DFT results

the I4$_{1}$/amd HfSiO$_{4}$(100)/F$\bar{4}$3m InP(110) heterointerface was studied in r²SCAN+rVV10 with HSE06 band edges, where its hole barrier from the film into the substrate equals -3.45 eV and its electron barrier from the substrate into the film equals 2.46 eV.

Within r²SCAN+rVV10, a film of P2$_{1}$3 CoSi(100) on Fm$\bar{3}$m LaP(100) is found to have a minimum distance across the interface d$_{min}$ of 2.35 Å and an interfacial dipole of 1.07 eV.

Within r²SCAN+rVV10, a film of R$\bar{3}$m AgInO$_{2}$(01$\bar{1}$2) on F$\bar{4}$3m BAs(110) is found to have a separation work of 1.39 J m⁻², a minimum distance across the interface d$_{min}$ of 1.39 Å and an interfacial dipole of -0.548 eV.

Within r²SCAN+rVV10, HgI2 on BiTeI is found to have an interface binding energy of 8.55 meV/Å², a separation between the two sheets of 3.69 Å and an interfacial dipole of 0.0109 eV.